DFT results

Calculations on gaseous Ir(O)H2⁻ (singlet, anion of: dihydridooxoiridium) with ωB97X-D3(BJ) yield a harmonic vibrational frequency of mode 1 of 6 (ascending order) of 587 cm-1, a harmonic vibrational frequency of mode 2 of 6 (ascending order) of 646 cm-1, a harmonic vibrational frequency of mode 3 of 6 (ascending order) of 725 cm-1, a harmonic vibrational frequency of mode 4 of 6 (ascending order) of 900 cm-1, a harmonic vibrational frequency of mode 5 of 6 (ascending order) of 2172 cm-1 and a harmonic vibrational frequency of mode 6 of 6 (ascending order) of 2212 cm-1.
Calculations on one N atom replacing one O atom in amorphous Ga-Zn oxide (Ga:Zn atomic ratio 1:2) (O site with original O–Zn bond lengths of 1.96, 1.97, 1.99 and 2.00 Å, EF at the CBM, referenced to ½N2 and ½O2) with HSE06 (relaxed in HSE06) (remark: a learned potential made the glass; not checked against measurements, and a related check on crystals missed; one site in one model) yield a ΔEf (charge +1) of 6.76 eV, a ΔEf (charge 0) of 4.75 eV and a ΔEf (charge -1) of 3.74 eV.
With r2SCAN+rVV10//rev-vdW-DF2, we obtain for the reaction between adsorbed Al(CH3CH(CH2)CH3)3F and adsorbed IrF5 that produces adsorbed Al(CH3CH(CH2)CH3)2F and adsorbed Ir(CH3CH(CH2)CH3)F5 on IrAl(110) terminated by aluminum and iridium (remark: the same calculation in rev-vdW-DF2 missed its lab check; a bond is so stretched that an adsorbate may be little more than its pieces; the path may rise further; the barrier may be far too high, as the path may not begin at the reactant's lowest pose; the path may not begin at the reactant's pose; only an estimate, as no saddle converged) a reaction barrier referenced to the separately adsorbed reactants of 3.01 eV.
With RPBE on rescaled r2SCAN geometries, we obtain for a freestanding 1.08-nm-thick (0001)-oriented thin film of Os (space group #194) (5 monolayers) (remark: not checked against measurements) an energy ΔE above the bulk crystalline phase (T = 0 K) of 0.464 eV/atom and a surface excess energy based on nominal area at 0 K of 2.81 J/m².
With DFT-PBEsol, we obtain for diffusion of interstitial Ge in anatase TiO2 (space group #141) (path: the lowest for long-range travel, charge +4) (remark: not checked against measurements) a minimum eigenvalue of ΔPij = Pij(saddle) − ⟨Pij(ground state)⟩, averaged over orientations, P being the elastic dipole tensor (positive for expansion) of -3.8 eV, a second-largest eigenvalue of the migration dipole tensor P_sad − ⟨Pgs⟩, ground state averaged over its orientations, positive sign for dilation of -1.4 eV and a largest eigenvalue of ΔPij = Pij(saddle) − ⟨Pij(ground state)⟩ averaged over orientations (positive for lattice expansion) of 2.8 eV.
With HSE06 (relaxed in HSE06) + transition-state theory with r2SCAN prefactors, we obtain for O vacancy in amorphous In–Ga–Zn–O with a cation ratio In:Ga:Zn of 1:2:1 (171-atom cell, configuration 5) (remark: a learned potential made the glass; not checked against measurements; corrected for the glass's own relaxation) a log10 of the defect diffusivity in cm²/s, charge +2, 100 °C of -22.3, a log10 of the defect diffusivity in cm²/s, charge +2, 200 °C of -17.8, a log10 of the defect diffusivity in cm²/s, charge +2, 300 °C of -14.9 and a log10 of the defect diffusivity in cm²/s, charge +2, 400 °C of -12.9.
With rev-vdW-DF2, we obtain for CH3CHC adsorbed on Rh(111) a net Bader charge of the adsorbate of -0.25 e, an adsorption-induced work function shift Δφ for a surface area of 1.01 nm² per adsorbate of -0.51 eV and a top harmonic vibrational frequency of the adsorbed species of 3009 cm-1.
Calculations on dicobalt hexacarbonyl tert-butylacetylene adsorbed on amorphous Al2O3 with 7.2 OH per nm² (adsorbed without dissociation, 0.45/nm²) with r2SCAN+rVV10 (remark: one small patch, and a learned potential made the glass; the surface is metastable, as it has a lower form) yield a net Bader charge of the adsorbate of 0.00 e and an E_vac(after adsorption) − E_vac(before adsorption) of 0.09 eV.
Calculations on Mg-substituted Si site in an a-SiO2 stack with Mo(110) electrodes on both sides and 1.8 more O per square nanometre (3.2 angstrom from the electrode's outer atomic plane at interface no. 1, inside non-crystalline SiO2, bonding partners 4 O, 8.9×10¹³ per square centimetre) with hybrid DFT (HSE06) (remark: one site in one model; includes another atom's leaving its site) yield a Bader charge transfer from defect to electrode, in electrons gained by the electrode of -1.22 and a qB(Mg), the net Bader charge of 1.76 e.
Calculations on a C atom (bonded to H and 2 C; one of 2 alike) of intact adsorbed Pt(MeCp)Me3 on clean (110) surface of RuAl (adsorbed at a surface density of 1.00 × 10¹⁴ per cm²) with PBEsol ΔSCF on r2SCAN+rVV10 geometries (remark: not checked against measurements; partly dissociated, with a bond stretched by over 18%; at best metastable, as a reacted form is lower) yield a core-level C 1s binding-energy shift (relative to C bonded to H, 2 C and Pt in gaseous Pt(MeCp)Me3, 1.42, 1.43 and 2.33 Å from its heavy neighbours, after adding the adsorbate-free surface's work function) of -1.69 eV.
Calculations on the Ruddlesden-Popper phase Ca2HfO4 (Pbca phase, (001) film at a biaxial misfit strain of -2%) with DFT (LDA) (remark: not checked against measurements) yield a deformation energy vs. the unstressed lattice of 69.3 meV per formula unit and a mean in-plane stress σ∥ (tension positive) of -4.9 GPa.
Calculations on AlHfAu2 (space group #225) (r2SCAN-optimized geometry) with r2SCAN+SOC (remark: the lattice has imaginary phonons at 295 K in one or more functionals) yield a specific Sharvin conductance, (001) plane of 0.516 ×10¹⁵ S/m², a specific Sharvin conductance, (110) plane of 0.545 ×10¹⁵ S/m² and a specific Sharvin conductance, (111) plane of 0.581 ×10¹⁵ S/m².